First-principles data

| Formula | Case | Functional | Remark | Result |
|---|---|---|---|---|
| amorphous In-Ga-Zn oxide (In:Ga:Zn = 1:3:6) | O atom (bonded to 1 In, 1 Ga and 1 Zn; 3.77 Å from the defect) at an O vacancy holding one H (charge +1; as H on metal; the missing O was bonded to 2 In, 1 Ga and 1 Zn; nearest metals In at 1.8 Å, Zn at 2.2 Å, Ga at 2.2 Å, In at 2.5 Å and Zn at 3.4 Å) | r2SCAN | not checked against measurements; a learned potential made the glass; includes a lasting rearrangement of the glass; without the cell's charged background, about 0.2 eV higher per unit of positive charge; with the core hole its sign may differ | O 1s binding energy shift in the initial-state approximation, relative to the O mean in the pristine film -0.18 eV; O 1s BE shift (initial state only, same atom, defective minus pristine) 0.12 eV |
| an O vacancy with added H near the interface of orthorhombic Hf0.5Zr0.5O2(100) on amorphous SiO2 | 0.3 Å into the orthorhombic Hf0.5Zr0.5O2 from interface 1 | HSE06 | one site in one model; includes a wider rearrangement of the stack; not checked against measurements | binding energy E_b referenced to an isolated H atom, positive for a bound state, with the defect charge unchanged at -1 3.13 eV; binding energy (positive if bound) relative to a free H atom (Fermi level at the CBM of orthorhombic Hf0.5Zr0.5O2) 2.61 eV |